Within PBE+D3(BJ), Sb4OSe4Te (Cm, no. 8) (-1.5% biaxial strain in the (100) plane, other dimensions held) is found to have an E_strain of 3.794 meV/atom and a mean biaxial stress (tension positive) of -1.565 GPa.
Within SevenNet-l3i5 (machine-learned potential), Fe8NbHf3 (P3m1, no. 156) (+1.6% uniaxial strain along [0001]) is found to have an E_strain of 2.029 meV/atom and an applied uniaxial stress (σ > 0 for tension) of 2.922 GPa.
Within PET-OMAD-S+D3(BJ) (machine-learned potential), TiHf2S3Se3 (P3m1, no. 156) (-2.4% biaxial strain in the (0001) plane) is found to have an E_strain of 10.35 meV/atom and a mean biaxial stress (tension positive) of -3.526 GPa.
ZrSb2 (zirconium diantimonide) (Fddd, no. 70) (-2.25% biaxial strain in the (100) plane) was studied in MACE-MPA-0 (machine-learned potential), where its E_strain equals 14.08 meV/atom and its mean biaxial stress (tension positive) equals -4.514 GPa.
Within GGA-PBEsol, In4Ga3AlN8 (P3m1) (-1% biaxial strain in the (11-20) plane) is found to have an E_strain of 2.479 meV/atom and a mean biaxial stress (tension positive) of -2.885 GPa.
CrS2 (chromium disulfide) (Fd-3m, no. 227) (+1.5% biaxial strain in the (001) plane) was studied in PET-OMat-S (machine-learned potential), where its E_strain equals 1.429 meV/atom and its mean biaxial stress (tension positive) equals 0.658 GPa.
Sc2AlInN4 (Pmm2) (-1.6% biaxial strain in the (001) plane) was studied in SevenNet-l3i5 (machine-learned potential), where its E_strain equals 7.207 meV/atom and its mean biaxial stress (tension positive) equals -6.510 GPa.
CGeSi4 (Imm2, no. 44) (+3% uniaxial strain along [100], other dimensions held) was studied in GGA-PBEsol (remark: doubtful), where its E_strain equals 8.474 meV/atom.